Within PBE, TiRe3S4Te4 (R3m) is found to have an electronic density of states near the Fermi level (within about 0.4 eV) of 0.479 states/eV per atom.
Within PBE, Ca3NbO4 (Pm-3m) (remark: doubtful) is found to have an electronic density of states near the Fermi level (within about 0.4 eV) of 0.384 states/eV per atom.